An ordered monolayer of the phosphonic acid C18H39O3P (R-PO(OH)2 → RPO3H* + ½ H2, R = octadecyl) on pristine (111) facet of Ni (molecular coverage 4.81 nm⁻², 1 per periodic cell) was studied in r2SCAN+rVV10 on rev-vdW-DF2 geometries (remark: not checked against measurements; uncertain by about 0.2 μB), where its change in the ferromagnetic slab's spin moment on coating equals 0.0 μB per molecule.